Computed values

B-Ta2O5 in C2/c, C on O's site, on the 8f site with 2 Ta neighbours at a mean 1.92 Å
functional: HSE06
remark: this charge state isn't settled
nearest-neighbor C-Ta distance (charge state -2): 1.87 Å
displacement of C from the lattice site in charge state -2: 0.38 Å

SrTiO3 (perovskite), (111) film clamped to the lattice of SrVO3, space group P-1, pseudocubic axes a ≤ b ≤ c
functional: r2SCAN+rVV10
remark: not checked against measurements
lattice parameter along the a axis: 3.856 Å
b-axis length: 3.859 Å
unit-cell edge length c: 3.870 Å
V per formula unit: 57.55 Å³
average bond angle at the anions bridging octahedra: 171.4 °
max. cell-angle deviation from 90°: 1.4 °